Computed values

Within derived from AMSET without the carriers' screening of phonons (r2SCAN's bands fitted to HSE06's, with spin-orbit coupling), and from the phonons' Boltzmann equation (r2SCAN+rVV10), BaSn<sub>3</sub>S<sub>4</sub> (space group Pm) is found to have a p-type zT_max at 900 K with κ<sub>lat</sub> extrapolated from 300 K of 0.711.

Within derived from AMSET without the carriers' screening of phonons (r2SCAN's bands fitted to HSE06's, with spin-orbit coupling), and from the phonons' Boltzmann equation (r2SCAN), Al<sub>2</sub>SnTe (space group I-42d) is found to have a p-type zT_max at 900 K with κ<sub>lat</sub> extrapolated from 300 K of 0.519.

Pb<sub>2</sub>P<sub>2</sub>Se<sub>6</sub> (space group P2<sub>1</sub>/c) was studied in derived from AMSET without the carriers' screening of phonons (r2SCAN's bands fitted to HSE06's, with spin-orbit coupling), and from the phonons' Boltzmann equation (r2SCAN+rVV10), where its p-type zT_max at 900 K with κ<sub>lat</sub> extrapolated from 300 K equals 0.96.

Within derived from AMSET without the carriers' screening of phonons (r2SCAN's bands fitted to HSE06's, with spin-orbit coupling), and from the phonons' Boltzmann equation (r2SCAN+rVV10), Ca<sub>3</sub>(BO<sub>3</sub>)P (space group P6<sub>3</sub>/mmc) is found to have a p-type zT_max at 900 K with κ<sub>lat</sub> extrapolated from 300 K of 0.38.

Mg2CdSe3 (space group Cc) was studied in derived from AMSET without the carriers' screening of phonons (r2SCAN's bands fitted to HSE06's, with spin-orbit coupling), and from the phonons' Boltzmann equation (r2SCAN+rVV10), where its p-type zT_max at 900 K with κ<sub>lat</sub> extrapolated from 300 K equals 0.336.

chalcopyrite CdSnP<sub>2</sub> was studied in derived from AMSET without the carriers' screening of phonons (r2SCAN's bands fitted to HSE06's, with spin-orbit coupling), and from the phonons' Boltzmann equation (r2SCAN), where its p-type zT_max at 900 K with κ<sub>lat</sub> extrapolated from 300 K equals 0.669.

FeB2 (space group Pnma) was studied in derived from AMSET without the carriers' screening of phonons (r2SCAN's bands fitted to HSE06's, with spin-orbit coupling), and from the phonons' Boltzmann equation (r2SCAN), where its p-type zT_max at 900 K with κ<sub>lat</sub> extrapolated from 300 K equals 0.441.

Zn<sub>3</sub>BeTe<sub>4</sub> (space group P-43m) was studied in derived from AMSET without the carriers' screening of phonons (r2SCAN's bands fitted to HSE06's, with spin-orbit coupling), and from the phonons' Boltzmann equation (r2SCAN+rVV10), where its p-type zT_max at 900 K with κ<sub>lat</sub> extrapolated from 300 K equals 0.32.

ordered In<sub>0.75</sub>Al<sub>0.25</sub>P (space group P-43m) was studied in derived from AMSET without the carriers' screening of phonons (r2SCAN's bands fitted to HSE06's, with spin-orbit coupling), and from the phonons' Boltzmann equation (r2SCAN+rVV10), where its p-type zT_max at 900 K with κ<sub>lat</sub> extrapolated from 300 K equals 0.395.

MgCdSeS (space group P3m1) was studied in derived from AMSET without the carriers' screening of phonons (r2SCAN's bands fitted to HSE06's, with spin-orbit coupling), and from the phonons' Boltzmann equation (r2SCAN+rVV10), where its p-type zT_max at 900 K with κ<sub>lat</sub> extrapolated from 300 K equals 0.201.

Within derived from AMSET without the carriers' screening of phonons (r2SCAN's bands fitted to HSE06's, with spin-orbit coupling), and from the phonons' Boltzmann equation (r2SCAN), Ag<sub>2</sub>ZnIn<sub>2</sub>S<sub>5</sub> (space group C222<sub>1</sub>) (temperature: 300) is found to have a p-type zT_max at 900 K with κ<sub>lat</sub> extrapolated from 300 K of 1.232.

Within derived from AMSET without the carriers' screening of phonons (r2SCAN's bands fitted to HSE06's, with spin-orbit coupling), and from the phonons' Boltzmann equation (r2SCAN+rVV10), Ga<sub>2</sub>TeS<sub>2</sub> (space group I4<sub>1</sub>md) is found to have a p-type zT_max at 900 K with κ<sub>lat</sub> extrapolated from 300 K of 0.223.

Cu2ZnSiSe3S (space group Cm) was studied in derived from AMSET without the carriers' screening of phonons (r2SCAN's bands fitted to HSE06's, with spin-orbit coupling), and from the phonons' Boltzmann equation (r2SCAN), where its p-type zT_max at 900 K with κ<sub>lat</sub> extrapolated from 300 K equals 0.82.

Sc<sub>2</sub>TiO<sub>5</sub> (space group Cmc2<sub>1</sub>) was studied in derived from AMSET without the carriers' screening of phonons (r2SCAN's bands fitted to HSE06's, with spin-orbit coupling), and from the phonons' Boltzmann equation (r2SCAN+U), where its p-type zT_max at 900 K with κ<sub>lat</sub> extrapolated from 300 K equals 0.081.

ordered Cd<sub>0.5</sub>Zn<sub>0.5</sub>Te (space group I-42d) was studied in derived from AMSET without the carriers' screening of phonons (r2SCAN's bands fitted to HSE06's, with spin-orbit coupling), and from the phonons' Boltzmann equation (r2SCAN+rVV10), where its p-type zT_max at 900 K with κ<sub>lat</sub> extrapolated from 300 K equals 0.691.

Si<sub>2</sub>BP (space group I-42d) was studied in derived from AMSET without the carriers' screening of phonons (r2SCAN's bands fitted to HSE06's, with spin-orbit coupling), and from the phonons' Boltzmann equation (r2SCAN), where its p-type zT_max at 900 K with κ<sub>lat</sub> extrapolated from 300 K equals 0.145.

Mg3ZnO4 (space group Pmn21) was studied in derived from AMSET without the carriers' screening of phonons (r2SCAN's bands fitted to HSE06's, with spin-orbit coupling), and from the phonons' Boltzmann equation (r2SCAN), where its p-type zT_max at 900 K with κ<sub>lat</sub> extrapolated from 300 K equals 0.0113.

Within derived from AMSET without the carriers' screening of phonons (r2SCAN's bands fitted to HSE06's, with spin-orbit coupling), and from the phonons' Boltzmann equation (r2SCAN), Ca<sub>3</sub>BN<sub>3</sub> (space group P4/mmm) is found to have a p-type zT_max at 900 K with κ<sub>lat</sub> extrapolated from 300 K of 0.163.

CdAlSbSe (space group R3m) was studied in derived from AMSET without the carriers' screening of phonons (r2SCAN's bands fitted to HSE06's, with spin-orbit coupling), and from the phonons' Boltzmann equation (r2SCAN+rVV10), where its p-type zT_max at 900 K with κ<sub>lat</sub> extrapolated from 300 K equals 0.306.

Within derived from AMSET without the carriers' screening of phonons (r2SCAN's bands fitted to HSE06's, with spin-orbit coupling), and from the phonons' Boltzmann equation (r2SCAN+rVV10), MgTeO<sub>4</sub> (space group P2/c) is found to have a p-type zT_max at 900 K with κ<sub>lat</sub> extrapolated from 300 K of 0.0428.

Within derived from AMSET without the carriers' screening of phonons (r2SCAN's bands fitted to HSE06's, with spin-orbit coupling), and from the phonons' Boltzmann equation (r2SCAN+rVV10), Zn3Te2Se (space group Imm2) (temperature: 300) is found to have a p-type zT_max at 900 K with κ<sub>lat</sub> extrapolated from 300 K of 0.358.

Within derived from AMSET without the carriers' screening of phonons (r2SCAN's bands fitted to HSE06's, with spin-orbit coupling), and from the phonons' Boltzmann equation (r2SCAN+U), huanzalaite (MgWO<sub>4</sub>) is found to have a p-type zT_max at 900 K with κ<sub>lat</sub> extrapolated from 300 K of 0.089.

Within derived from AMSET without the carriers' screening of phonons (r2SCAN's bands fitted to HSE06's, with spin-orbit coupling), and from the phonons' Boltzmann equation (r2SCAN+rVV10), Cu<sub>2</sub>MgSnTe<sub>4</sub> (space group I-42m) is found to have a p-type zT_max at 900 K with κ<sub>lat</sub> extrapolated from 300 K of 1.23.

CaGeSe<sub>2</sub> (space group Pm) was studied in derived from AMSET without the carriers' screening of phonons (r2SCAN's bands fitted to HSE06's, with spin-orbit coupling), and from the phonons' Boltzmann equation (r2SCAN+rVV10), where its p-type zT_max at 900 K with κ<sub>lat</sub> extrapolated from 300 K equals 0.56.

Within derived from AMSET without the carriers' screening of phonons (r2SCAN's bands fitted to HSE06's, with spin-orbit coupling), and from the phonons' Boltzmann equation (r2SCAN), ordered ZnSe<sub>0.8</sub>S<sub>0.2</sub> (space group I-4) (temperature: 300) is found to have a p-type zT_max at 900 K with κ<sub>lat</sub> extrapolated from 300 K of 0.235.

Within derived from AMSET without the carriers' screening of phonons (r2SCAN's bands fitted to HSE06's, with spin-orbit coupling), and from the phonons' Boltzmann equation (r2SCAN), Mg<sub>3</sub>WN<sub>4</sub> (space group Pmn2<sub>1</sub>) is found to have a p-type zT_max at 900 K with κ<sub>lat</sub> extrapolated from 300 K of 0.032.

ordered Mg<sub>0.75</sub>Cd<sub>0.25</sub>S (space group Pmn2<sub>1</sub>) (temperature: 300) was studied in derived from AMSET without the carriers' screening of phonons (r2SCAN's bands fitted to HSE06's, with spin-orbit coupling), and from the phonons' Boltzmann equation (r2SCAN), where its p-type zT_max at 900 K with κ<sub>lat</sub> extrapolated from 300 K equals 0.129.

NaBeSb (space group P63/mmc) was studied in derived from AMSET without the carriers' screening of phonons (r2SCAN's bands fitted to HSE06's, with spin-orbit coupling), and from the phonons' Boltzmann equation (r2SCAN+rVV10), where its p-type zT_max at 900 K with κ<sub>lat</sub> extrapolated from 300 K equals 0.521.

AgPN<sub>2</sub> (space group I-42d) (temperature: 300) was studied in derived from AMSET without the carriers' screening of phonons (r2SCAN's bands fitted to HSE06's, with spin-orbit coupling), and from the phonons' Boltzmann equation (r2SCAN+rVV10), where its p-type zT_max at 900 K with κ<sub>lat</sub> extrapolated from 300 K equals 0.206.

Within derived from AMSET without the carriers' screening of phonons (r2SCAN's bands fitted to HSE06's, with spin-orbit coupling), and from the phonons' Boltzmann equation (r2SCAN), SrCaSi (space group Pnma) is found to have a p-type zT_max at 900 K with κ<sub>lat</sub> extrapolated from 300 K of 0.5.

Cu2Ga2TeSe3 (space group C2) was studied in derived from AMSET without the carriers' screening of phonons (r2SCAN's bands fitted to HSE06's, with spin-orbit coupling), and from the phonons' Boltzmann equation (r2SCAN), where its p-type zT_max at 900 K with κ<sub>lat</sub> extrapolated from 300 K equals 0.81.

Within derived from AMSET without the carriers' screening of phonons (r2SCAN's bands fitted to HSE06's, with spin-orbit coupling), and from the phonons' Boltzmann equation (r2SCAN+rVV10), Mg2ZnSeS2 (space group Cmc21) is found to have a p-type zT_max at 900 K with κ<sub>lat</sub> extrapolated from 300 K of 0.123.